Crystal & Case & Functional & Remark & Segregation energy from the same sort of site in bulk TiSi2 (negative if bound) (most stable site) [eV] \\
\hline
Sn-for-Ti substitution at the (011) twin boundary of C54-TiSi$_2$ & solute coverage 0.88 nm⁻², axes a < b < c & RPBE & not checked against measurements & -0.79 \\